First-principles data

(101) surface of α-cristobalite SiO2 with 4.9 Q³ silanols/nm², band of the C-H stretch of CH2 bonded to C and N (the 3rd highest in wavenumber of 3 such; 2 modes per cell) at the reacting site after the step O-H* + SiMe3(NC4H8) → O-SiMe2(NC4H8)* + CH4, supercell cross-section 1.6 nm² | PBEsol (remark: the product may have lower forms) | average length of the stretching bonds: 1.111 angstrom